K3ORb3Te2 in Fmm2
functional: GGA-PBEsol
mean high-frequency relative permittivity: 4.371
mean long-wavelength refractive index: 2.091

O6PbSrTi2 in Pmm2, lattice fixed to that of CaPbTi2O6
functional: GGA-PBEsol
computed E_g: 2.2 eV
experiment: Pb0.5Sr0.5TiO3 (alloy): optical gap 3.55 eV (film)

AlMg2Sn in I4/mmm
functional: PET-MAD-S 1.6 (machine-learned potential)
atomic volume: 21 A^3/atom

AgAlMn2O4 in I-42m
functional: HSE
remark: not the ground state
maximum spin magnetic moment on a single atom: 4.306 μ_B

HfSSe in P3m1
functional: PBE0-1/3
computed min. direct gap: 3.030 eV

Li3Se4Ta in P-43m, lattice fixed to that of Li3TaS4
functional: DD-RSH-CAM
computed E_g: 4.5 eV

VW3 in Immm
functional: GGA-PBEsol
structural energy difference relative to the Fm-3m form: 5.79 meV atom⁻¹
Voigt-Reuss-Hill Poisson ratio ν_VRH: 0.306
polycrystalline longitudinal sound velocity: 5.294 km s⁻¹
aggregate shear-wave velocity V_S: 2.800 km s⁻¹
Debye temperature derived from elastic moduli: 377.9 K

BaCaNi in P21/m, -1% uniaxial strain along [100]
functional: r2SCAN+rVV10
elastic strain energy: 0.161 meV atom⁻¹
σ (uniaxial, tension positive): -0.150 GPa

gallium(III) telluride in I41md
functional: PET-OMat-S (machine-learned potential)
formation energy: -0.3 eV atom⁻¹
experiment: Ga2Te3 (F-43m): formation enthalpy -193 kJ/mol (298 K, calorimetry)

ordered Ga0.75Al0.25P0.5As0.5 in Pmm2
functional: GGA-PBEsol
remark: doubtful
mean high-frequency relative permittivity: 11.13
mean long-wavelength refractive index: 3.336

AuTa4 in Fmmm, -3% (010) biaxial strain
functional: GGA-PBEsol
remark: without LO-TO splitting
top zone-centre optical mode: 189 1/cm

BaRaSe2 in Pmmm, 3/3 superlattice
functional: r²SCAN
total (electronic + ionic) dielectric constant: 13

Au3NbTe4 in P-43m, -2% (110) biaxial strain
functional: r²SCAN
total (electronic + ionic) dielectric constant: 11

Cr2NNiPt in P4/mmm
functional: HSE
atomic volume: 12 A^3/atom

ordered TiS1.5Te0.5 in P3m1
functional: r²SCAN
computed E_g: 0.0 eV

Cl6GeRbSc in P312
functional: MACE-MPA-0 (machine-learned potential)
remark: without LO-TO splitting
top zone-centre optical mode: 282 1/cm

Cd2HgSSe2 in P3m1
functional: r²SCAN
formation energy: -0.6 eV atom⁻¹

CuGdO2 in P63/mmc
functional: GGA-PBEsol
atomic volume: 16 A^3/atom

AlB2-type vanadium diboride in P6/mmm
functional: PBEsol+SOC
average DOS within approximately ±0.4 eV of the Fermi level: 0.403 states/eV per atom

ordered Hg0.2Zn0.8S0.8Se0.2 in Imm2
functional: r²SCAN
hole effective mass (harmonic mean over directions): 0.370 m0

ordered Rb0.5K0.5Se3At in R3
functional: PET-MAD-S 1.6 (machine-learned potential)
C11: 12.40 GPa
C12: 13.92 GPa
C13: 4.52 GPa
C33: 5.44 GPa
C44: 0.92 GPa

BiCuOTe in P4/nmm, [100] axis strained uniaxially by +0.75%
functional: GGA-PBEsol
lowest zone-center optical phonon frequency (negative if imaginary): 46.69 1/cm

hafnium monosulfide in P63/mmc
functional: OFR2
average DOS within approximately ±0.2 eV of the Fermi level: 0.285 states/eV per atom
avg. Fermi velocity v_F: 5.186 10⁵ m/s

Al2PSb in R3m, on the lattice of Ga2PSb
functional: HSE
computed min. direct gap: 1.146 eV

ordered Ga0.25Al0.75P0.5Sb0.5 in R3m
functional: LDA
atomic volume: 24 A^3/atom

ordered CoSi1.5Ge0.5 in Pn-3m
functional: r²SCAN
bulk modulus B_0: 186 GPa

ordered GeBiTe1.5Se1.5 in Cm
functional: r2SCAN+D3(BJ)
⟨d_NN⟩ for Te: 2.580 Å
⟨d_NN⟩ for Se: 2.380 Å

Mn3N in P6322
functional: rMS-RPBEl
remark: not the ground state
magnetization M: 2.2 μ_B/atom

PbSe3TeZn3 in P3m1, lattice fixed to that of CdZn3Se3Te
functional: HSE
computed E_g: 1.3 eV

AgRhSe2 in R-3m
functional: PET-OMAD-S (machine-learned potential)
atomic volume: 19 A^3/atom

Zr3Al in P63/mmc
functional: r2SCAN+rVV10
average DOS within approximately ±0.2 eV of the Fermi level: 0.805 states/eV per atom

zinc-blende GaSb in F-43m, -2% biaxial strain in the (001) plane
functional: GGA-PBEsol
lowest zone-center optical phonon frequency (negative if imaginary): 225.1 1/cm
average lattice thermal conductivity at 300 K: 31.03 W m-1 K-1
κ_L perpendicular to c at 300 K: 30.47 W m-1 K-1
κ_L,c(300 K): 32.15 W m-1 K-1
average lattice thermal conductivity of the isotopically pure crystal at 300 K: 31.93 W m-1 K-1
experiment: unstrained GaSb (cubic, F-43m): thermal conductivity 0.35 W/(cm K), or 35 W/(m K) (298 K); unstrained GaSb (zincblende, F-43m): thermal conductivity 0.32 W/(cm K) (single crystal, 300 K), thermal conductivity 0.35 W/(cm K) (300 K)